Calculated properties

the intermediate in the aqueous oxidation of the Si-Si bond of SiH2-Si on an edge of a ten-atom cage cut from silicon and capped with H, as on a (100) face (a cluster model of silicon) by H2O2 with NH3, 3 further explicit waters, etchant at 1 mol/L, its parts already together, multistep oxidation; at this point: adduct
functional: ωB97M-V/SMD//B3LYP-D4
WBI(Si–Si_leaving): 0.92
partial charge on the central Si from IAO population analysis: 0.50 e
IAO partial charge of the leaving silicon atom: -0.01 e
Si–O Wiberg index for the newly created bond: 0.34

polar o-Hf0.5Zr0.5O2 co-doped with cation-site Al (6.25%) and anion-site F (3.12%), unstressed, a single quasi-random Hf15Zr15Al2O62F2 supercell, uniform P reversal in which polar and spacer layers trade places
functional: PBEsol
remark: not checked against measurements; another path to the same state is lower
polarization switching barrier: 69.7 meV per formula unit

reaction [Au(HSO4)(H2O)3]²⁺ ⇌ [Au(SO4)(H2O)3]⁺ + H⁺ in aqueous solution, ligand, in any protonation state: sulfate
functional: ωB97M-V/SMD//B3LYP-D4 with 12 explicit outer waters
remark: this method missed its lab check; the method's mean absolute error on like measurements is 1.6 log units
dissociation constant (pKa, 25 °C): -8.1
standard reaction free energy ΔG° at 25 °C: -46.2 kJ/mol

Rh [Fm-3m], solute In on the (111) surface, unreconstructed, with the B step (close-packed, with a triangular microfacet), on the vicinal (332) surface with terraces 12.3 Å wide, one In per 8.0 Å of step, relative to In in place of a top-layer Rh atom in the terrace's middle
functional: RPBE on rescaled PBEsol geometries
remark: not checked against measurements
relative energy of the solute on a step-edge Rh lattice site: -0.29 eV
E_site (solute replacing top-layer Rh at the step foot): 0.83 eV
site energy E_site as an adatom attached to the step edge (bulk reference for the extra host Rh atom): -0.06 eV
relative energy of the adatom-on-terrace configuration (additional Rh atom taken at the bulk energy per atom): 0.47 eV

α-cristobalite SiO2(101) with 4.9 single silanols per nm², band of the Si-O stretch of OH bonded to Si (mixed with the motion of the slab's own bonds; the higher in wavenumber of 2 such; 2 modes per cell) at the reacting site after the step O-SiMe3* + HfCl4 → O-HfCl3* + SiMe3Cl (earlier: SiMe3(NMe2) binds at O-H and loses NMe2 as HNMe2), 1.6 nm² cell
functional: r2SCAN+rVV10
remark: such values missed their lab check in r2SCAN+rVV10; the product may have lower forms
lowest harmonic frequency in the band: 967 cm^-1
harmonic vibrational frequency of the band's highest mode: 989 cm^-1
harmonic vibrational frequency for an electric field normal to the surface: 973 cm^-1
harmonic vibrational wavenumber for polarisation in the surface plane: 985 cm^-1

HfO2 [Pca21], polar orthorhombic cell, lattice parameters b < c < a, shear along [010] on (001), other stresses fully relaxed
functional: r2SCAN
change in volume when sheared to 1.4% strain: 0.0 %
change in volume when sheared to 3.5% strain: 0.0 %
change in volume when sheared to 7% strain: 0.1 %
change in volume when sheared to 8.8% strain: 0.3 %
change in volume when sheared to 10.5% strain: 0.4 %
change in volume when sheared to 10.9% strain: 0.5 %

bare molybdenum (110) substrate, band of the antisymmetric deformation of CH3 bonded to Al and Mo (the lower in wavenumber of 2 such; one mode per cell) at the reacting site after the step AlHMe2 → AlMe2* + H*, A_cell = 1.1 nm²
functional: r2SCAN+rVV10
remark: not checked against measurements; the product may have lower forms
IR intensity per cell with the field normal to the surface: 0.1 km/mol

β-Si3N4(0001) with 6.0 Si-H per nm² alongside 6.0 NH per nm², one impact of a neutral 25 eV Ar atom, impinging along the normal, aimed 0.1 Å from the highest Si, with the line 0.90 Å from an H atom 1.0 Å over the top and 0.10 Å from an Si atom 0.1 Å under the top, surface at 0 K, depths below the host's highest atom (above it negative)
functional: r2SCAN molecular dynamics
remark: one trajectory, not a mean
ΔPE at 55.2 fs: 15.36 eV
ΔPE at 72.6 fs: 14.15 eV
ΔPE at 89.8 fs: 11.18 eV
ΔPE at 130.2 fs: 7.30 eV
ΔPE at 210.8 fs: 4.39 eV

(110) face of rutile TiO2 without adsorbates, top Ti atom (originally bonded to 5 O) carrying 4 OiPr (the surface has 4 H on its O atoms), A = 1.15 nm² per surface cell
functional: r2SCAN+rVV10
remark: a state may be metastable; crowded by its periodic images; sensitive to the slab's thickness
q_Bader(Ti): 2.29 e
total Bader charge of the ligands: -2.15 e
outward displacement of the Ti atom: 3.22 Å
shortest bond distance from the Ti atom to the surface: 1.91 Å
number of remaining Ti–surface bonds: 1

amorphous phase of In-Ga-Zn-O with 2:3:1 cation stoichiometry, O atom (bonded to 1 In and 2 Ga; 3.36 Å from the defect) at an O vacancy (charge +2; the missing O was bonded to 2 In and 2 Ga; nearest metals Ga at 2.2 Å, In at 2.4 Å, In at 2.5 Å, Ga at 3.0 Å and Ga at 3.3 Å)
functional: HSE06 on r2SCAN geometries
remark: such values missed their lab check; a learned potential made the glass
¹⁷O NMR quadrupolar coupling parameter C_Q: 5.71 MHz

Zn4SeS3 [P-43m], Cl on S's site, an ordered alloy
functional: HSE06
remark: a charge may not be stable; the host's gap may be too narrow; this method missed its lab check
ε(1+/1−) − E_v: 2.96 eV
E_c − ε(1+/1−): 0.07 eV

amorphous phase of In-Ga-Zn-O with 2:1:2 cation stoichiometry, O atom (bonded to 1 Ga and 3 Zn; 2.62 Å from the defect) at an O vacancy (charge +2; the missing O was bonded to 1 In and 3 Zn; nearest metals Zn at 1.9 Å, Zn at 2.4 Å, Zn at 2.4 Å, In at 2.6 Å and Zn at 3.1 Å)
functional: HSE06 on r2SCAN geometries
remark: such values missed their lab check; a learned potential made the glass
¹⁷O NMR quadrupolar coupling parameter C_Q: 3.20 MHz

cubic diamond (C), As–H complex (As_C–H_i), spin-polarized, total moment 0 μB at charge state +2 and 1 μB at charge state +1
functional: DD-r2SCAN
remark: the pair isn't bound at some charges; such values missed their lab check
spectral width of the emission at T = 0 K (e⁻ capture, initial q = +2): 1.09 eV

Ge, S–Sn complex (SGe–SnGe), spin-polarized, total moment 1 μB at charge state +1 and 0 μB at charge state 0
functional: HSE06
remark: it has rearranged away from the named sites
ε(1+/0) − E_v: 0.46 eV
E_c − ε(1+/0): 0.33 eV

H-passivated GaN(0001), except at the reaction site, reaction N2H4(g) + C2H5* → N2H3* + C2H6(g) (exchange with a surface group; the molecule's H atom bonds to the surface group's C atom, and the rest of the molecule stays on the surface) at a surface Ga atom, three-quarters of the surface atoms H-terminated, an adjacent Ga among them, A = 1.05 nm² per cell
functional: transition-state theory on HSE06-D3(BJ)//r2SCAN+rVV10
remark: not checked against measurements; the barrier may be largely the molecule's release from another site
log rate (base 10, s⁻¹ per free site) with the gas at 1 Torr as the initial state, at 700 °C: 3.4
log rate (base 10, s⁻¹ per free site) with the gas at 1 Torr as the initial state, at 900 °C: 3.1
log rate (base 10, s⁻¹ per free site) with the gas at 1 Torr as the initial state, at 1100 °C: 3.0
log10[k(700 °C)/s⁻¹], starting from the adsorbed state: 5.3
log10[k(900 °C)/s⁻¹], starting from the adsorbed state: 6.6
log10[k(1100 °C)/s⁻¹], starting from the adsorbed state: 7.5

amorphous oxide of In and Zn in the atomic ratio 1:3, O atom (bonded to 1 In and 3 Zn; 3.54 Å from the defect) at an O vacancy holding two H (charge 0; as two H on metals; the missing O was bonded to 1 In and 3 Zn; nearest metals In at 2.0 Å, Zn at 2.1 Å, Zn at 2.1 Å, Zn at 2.3 Å and In at 3.3 Å)
functional: LAK on r2SCAN geometries
remark: such values missed their lab check; a learned potential made the glass
¹⁷O NMR quadrupolar coupling parameter C_Q: 2.39 MHz

Br-capped Si(100)-(2×1) dimer surface, one Br per dimer atom, after F substitution of 1.7 Br per square nanometre, reaction Br(surface) + 1/2 F2(g) → F(surface) + 1/2 Br2(g), A = 1.18 nm² per surface cell
functional: HSE06//r2SCAN+rVV10
remark: r2SCAN+rVV10 missed its lab check on metals
avg. reaction energy, zero to current coverage: -2.60 eV

gaseous SiH(CF3), name: hydrido(trifluoromethyl)silicon
functional: binary-encounter-Bethe (BEB) theory on G0W0 levels//ωB97X-D3(BJ)
remark: not checked against measurements
k_ion (Maxwellian electrons, k_BT = 2 eV): 1.5e-16 m³/s
k_ion (Maxwellian electrons, k_BT = 3 eV): 1.3e-15 m³/s
k_ion (Maxwellian electrons, k_BT = 5 eV): 8.7e-15 m³/s
k_ion (Maxwellian electrons, k_BT = 10 eV): 5e-14 m³/s

amorphous InGaZn4O7 capped with amorphous HfO2, Ga atom (bonded to 4 O at 1.83 to 1.94 Å; 2.8 Å from the defect's centre; 4.4 Å into the amorphous InGaZn4O7 from the interface) at an O vacancy (charge +2; 2.7 Å into the amorphous InGaZn4O7 from the interface) in a stack
functional: r2SCAN ΔSCF on HSE06 geometries
remark: atoms' shifts narrowly missed their lab check; one small model of the interface; includes a wider rearrangement of the stack
Ga 2p core-level shift relative to the same atom in the defect-free structure: 0.28 eV

α-Bi2Se3, Ti substituting for Bi (TiBi), growth conditions chosen to minimise the dopant's formation energy, chemical potentials of -2.47 eV (Ti) and 0 eV (Bi) referenced to the elements
functional: r2SCAN+rVV10 with HSE06 band edges
remark: not checked against measurements
formation energy in the +1 charge state with the Fermi level at the valence band maximum: -0.06 eV
defect formation energy with E_F halfway between the VBM and CBM: 0.34 eV

ZnO with 25% cation-site Cd doping in the layered-hexagonal (h-BN-type) phase, layers held planar, -3% biaxial strain relative to the wurtzite phase's (0001) plane, one Zn36Cd12O48 SQS cell
functional: LDA
remark: not checked against measurements
relative energy with respect to the wurtzite film: 343.0 meV per formula unit

the product complex of the gas-phase ligand exchange RuF5 + Al(CH3)2Cl → RuClF4 + Al(CH3)2F, quartet
functional: ωB97X-D3(BJ)
Al-F bond distance (bond that forms during the reaction): 1.69 Å
Mayer bond order of the Al–F bond formed in the reaction: 0.89

association complex formed by SiHCl(CH3)2 and BH3 in the gas phase before they exchange ligands to yield SiH2ClCH3 and BH2CH3, multiplicity = 1
functional: r2SCAN-D4//ωB97X-D3(BJ)
remark: not checked against measurements
enthalpy relative to the separated reactants at 298 K: -78.3 kJ/mol

TiSi2 [Cmcm], freestanding 2.93 nm thick membrane with (010) surface orientation, made, 21 atomic planes, Si termination top and bottom, bulk-truncated d_12(Si–Ti) = 1.99 Å, 300 K, I ∥ [100]
functional: r2SCAN
remark: not checked against measurements
ballistic conductance per unit width at E − E_F = -0.2 eV: 16.4 G₀/nm
ballistic conductance per unit width at E − E_F = -0.1 eV: 15.7 G₀/nm
ballistic conductance per unit width at E − E_F = +0.1 eV: 14.7 G₀/nm
ballistic conductance per unit width at E − E_F = +0.2 eV: 13.8 G₀/nm